Computed values

compound & symmetry & theory & ΔH$_f$ [eV/atom] & experiment \\
\hline
rhombohedral Ba$_2$FeRhO$_6$ & R$\bar{3}$m & DFT-r2SCAN & -2.06 & - \\
orthorhombic Ag$_2$O$_2$(CO$_3$) & Imm2 & DFT-r2SCAN & -0.44 & - \\
hexagonal CaGa$_2$P$_2$ & P6$_3$/mmc & DFT-r2SCAN & -0.81 & - \\
monoclinic LiSc$_2$SbO$_6$ & P2$_1$/c & DFT-r2SCAN & -2.81 & - \\
orthorhombic Ca$_2$BeN$_2$ & Ibam & HSEsol & -0.96 & - \\
La2YGa4Cl & I4/mcm & DFT-PBE & -0.98 & - \\
hexagonal KAuBi & P6$_3$/mmc & DFT-HSE06 & -0.28 & - \\
hexagonal SrAgSb & P6$_3$/mmc & DFT-r2SCAN & -0.88 & - \\
CuCo2O4 & P2/m & DFT-r2SCAN & -1.07 & - \\
tetragonal Li$_2$WO$_4$ & I$\bar{4}$2d & DFT-PBE & -2.27 & Li2WO4 (hexagonal, R-3): formation enthalpy -1603.7 kJ/mol, or -2.3745 eV/atom (298 K) \\
Hg3Se2Cl2 & I213 & DFT-PBE & -0.47 & - \\
monoclinic Be$_2$I$_3$Br & P2$_1$ & r2SCAN+rVV10 & -0.75 & - \\
CsSrCl3 & Cmcm & DFT-PBE & -2.35 & - \\
tetragonal YPt$_2$Ge$_2$ & I4/mmm & DFT-r2SCAN & -0.86 & - \\
hexagonal Li$_{10}$MnFeN$_4$ & P6/mmm & DFT-r2SCAN & -0.44 & - \\
triclinic MnVI$_5$ & P$\bar{1}$ & r2SCAN+U+rVV10 & -0.68 & - \\
hexagonal RbHgBi & P6$_3$/mmc & DFT-HSE06 & -0.37 & - \\
rhombohedral NaMnWCl$_6$ & R3 & r2SCAN+U & -1.45 & - \\
TlScTe2 & R-3m & r2SCAN+rVV10 & -1.08 & - \\
orthorhombic EuNiGa$_2$ & Cmcm & DFT-r2SCAN & -0.55 & - \\
rhombohedral CsRbAt$_2$ & R$\bar{3}$m & DFT-r2SCAN & -1.56 & - \\
trigonal LiErTe$_2$ & P3m1 & r2SCAN+rVV10 & -1.48 & - \\
Zr2Mn3Co3Ir2 & I-4 & DFT-r2SCAN & -0.45 & - \\
orthorhombic NaBa$_4$TlBi$_4$ & I222 & r2SCAN+rVV10 & -0.91 & - \\
BaBiRuO5 & C2/c & DFT-r2SCAN & -1.63 & - \\
trigonal Na$_2$MnTe$_2$ & P3m1 & DFT-r2SCAN & -0.86 & - \\
rhombohedral CuFeF$_6$ & R$\bar{3}$ & DFT-r2SCAN & -2.09 & - \\
trigonal YHf$_2$N$_2$ & P$\bar{3}$m1 & DFT-r2SCAN & -1.48 & - \\
tetragonal BaCaBe$_4$N$_4$ & I422 & r2SCAN+rVV10 & -1.20 & - \\
trigonal RbTl$_4$Br$_5$ & P3m1 & DFT-r2SCAN & -1.12 & - \\
Mn2SiN3 & Cc & DFT-r2SCAN & -0.81 & - \\
MnSr3AsF5 & R3m & r2SCAN+U & -3.34 & - \\